First-principles data

HSE06 hybrid DFT predicts that Sc on Hf's site in HfZrO4 in Pc (polar orthorhombic phase, Hf and Zr in alternate (001) planes, charge +1, spin 1, about C1 symmetry, nucleus: O with 2 Zr at 2.03 to 2.26 Å and 1 Hf at 2.12 Å, 2.57 Å from the atom with the most spin) (remark: a lower, rearranged state exists) has a ¹⁷O HFC principal value A_ii (lowest in magnitude) of 0.72 MHz, an intermediate-magnitude principal value of the ¹⁷O hyperfine tensor of 0.99 MHz, a largest-magnitude principal value of the ¹⁷O hyperfine tensor of -23.2 MHz and a core contribution to the ¹⁷O Fermi contact term of 6.79 MHz.

HSE06 hybrid DFT gives technetium replacing hafnium in monoclinic hafnium oxide (charge +2, spin 1/2, about C1 symmetry, nucleus: O with 1 Tc at 1.99 Å and 3 Hf at 2.21 to 2.33 Å, 1.99 Å from the atom with the most spin) a ¹⁷O HFC principal value A_ii (lowest in magnitude) of 2.23 MHz, an intermediate-magnitude principal value of the ¹⁷O hyperfine tensor of 8.58 MHz, a largest-magnitude principal value of the ¹⁷O hyperfine tensor of -13.6 MHz and a core contribution to the ¹⁷O Fermi contact term of 1.67 MHz.

HSE06 hybrid DFT gives the complex formed by an O interstitial and Al-site La (O_{i}–La_{Al}) in corundum (alumina) (charge -1, spin 1/2, about C1 symmetry, nucleus: O with 4 Al at 1.82 to 2.02 Å, 3.9 Å from the atom with the most spin) (remark: this charge is never the stable one) a ¹⁷O HFC principal value A_ii (lowest in magnitude) of -11.4 MHz, an intermediate-magnitude principal value of the ¹⁷O hyperfine tensor of -11.4 MHz, a largest-magnitude principal value of the ¹⁷O hyperfine tensor of -24.1 MHz and a core contribution to the ¹⁷O Fermi contact term of 3.02 MHz.